Calculated properties

With PBEsol, we obtain for a tin substitutional on cobalt in Co3CrMg2S8 (No. 166) (1 in 6) (remark: not the ground state) a net spin magnetisation per cell of 5 Bohr magnetons and a max. atomic spin moment m_s of 2.590 Bohr magnetons.
Calculations on a silver substitutional on copper in InCu2Mg (No. 194) (1 in 12) with optB88-vdW yield an electronic DOS in a window of about ±0.4 eV centered on the Fermi energy of 0.285 states/eV per atom.
Calculations on a nitrogen substitutional on oxygen (site 2 of 2) in Fe2TeO6 (No. 136) (4.17% N) with PBEsol yield an electronic DOS in a window of about ±0.4 eV centered on the Fermi energy of 0.510 states/eV per atom, a spin polarization around the Fermi energy of -42.18 %, a net spin magnetisation per cell of 9.554 Bohr magnetons and a max. atomic spin moment m_s of 1.246 Bohr magnetons.
With PBEsol, we obtain for Cu substituting for Fe in FeCo2S4 (I41/amd) (1 in 4) an electronic DOS in a window of about ±0.4 eV centered on the Fermi energy of 0.622 states/eV per atom.